Calculated properties

r²SCAN+rVV10 gives one Ne atom in amorphous Ta2O5 (at one cell's lowest site, centred 2.38 Å from the nearest atom of the undisturbed glass, closest contact Ne to O 2.49 Å, at rest) (remark: a learned potential made the glass) a Bader effective charge of neon of -0.03 e, a Δr_max of the host atoms of 0.12 angstrom and a strain energy stored in the glass of 0.03 eV.

r²SCAN+rVV10 gives one Ne atom in vitreous LaAlO₃ (most stable site in a single supercell, center 2.56 Å from the nearest unperturbed host atom, shortest guest–host distance d(Ne–O) = 2.64 Å, static) (remark: a learned potential made the glass) a Bader effective charge of neon of -0.05 e, a Δr_max of the host atoms of 0.13 angstrom and a strain energy stored in the glass of 0.05 eV.